Simulation summary

Formula  Space group  Case  Theory  Volume [Å³/atom]
Sr$_2$TiSnO$_6$  I4/m, tetragonal  -0.8% uniaxial strain parallel to [100]  MACE-MPA-0 (machine-learned potential)  12.9
Cr3Al9Si  P63/mmc  -  DFT-PBE  14.7